Simulation summary

rhombohedral Fe<sub>2</sub>BiLaO<sub>6</sub> in R3, +1.6% biaxial strain in the (0001) plane, other dimensions held by PET-OMat-S (machine-learned potential) → energy relative to the unstrained cell 7.025 meV/atom, mean in-plane stress, positive in tension 5.369 GPa
orthorhombic MoGeSi in Pnma, -1.2% biaxial strain in the (001) plane by PET-MAD-S 1.6 (machine-learned potential) → energy relative to the unstrained cell 6.030 meV/atom, mean in-plane stress, positive in tension -5.553 GPa
Sc2InAlGaN5 in Cm, +3% biaxial strain in the (001) plane, other dimensions held by SevenNet-0 (machine-learned potential) → energy relative to the unstrained cell 26.00 meV/atom, mean in-plane stress, positive in tension 11.41 GPa
monoclinic Sn<sub>2</sub>Cu<sub>5</sub>Ag in Pm, +0.75% uniaxial strain along [100] by PET-OMAD-S (machine-learned potential) → energy relative to the unstrained cell 0.171 meV/atom, uniaxial stress, positive in tension 0.499 GPa
tetragonal Zn<sub>3</sub>Pb<sub>2</sub>P<sub>2</sub>O<sub>2</sub> in I4/mmm, -3.6% uniaxial strain along [100] by PBE+D3(BJ) → energy relative to the unstrained cell 8.576 meV/atom, uniaxial stress, positive in tension -4.723 GPa
CoNiTi2O6 in R3, +6.75% shear strain between [1-100] and [11-20] by rigid-ion Morse (force field) → energy relative to the unstrained cell 14.76 meV/atom, shear stress 6.663 GPa
monoclinic BaBiO3 in C2/m, +0.5% biaxial strain in the (001) plane by SevenNet-0 (machine-learned potential) → energy relative to the unstrained cell 0.412 meV/atom, mean in-plane stress, positive in tension 0.761 GPa
rhombohedral Ga<sub>2</sub>TeSe in R3m, -3.6% biaxial strain in the (0001) plane by rev-vdW-DF2 → energy relative to the unstrained cell 22.39 meV/atom, mean in-plane stress, positive in tension -3.757 GPa